{"compound": "chalcopyrite cadmium germanium phosphide", "method": "HSE06, on r²SCAN's cells", "slope of the HSE06 band gap with pressure [meV per GPa]": 95, "HSE06 gap's slope with the logarithm of the volume [eV]": -7.10}
{"compound": "Cs2K4CdP2Te", "space_group": "R-3m", "method": "HSE06, on r²SCAN's cells", "slope of the HSE06 band gap with pressure [meV per GPa]": 154, "HSE06 gap's slope with the logarithm of the volume [eV]": -2.25}